Simulation summary

Within r²SCAN, Zr$_3$AsN$_3$ (C2/m) is found to have a ΔE$_f$ of -1.66 eV atom⁻¹. Within r²SCAN+U, Li$_2$Mg$_3$Ni$_2$AlO$_8$ (P$\bar{1}$) is found to have a ΔE$_f$ of -2.43 eV atom⁻¹.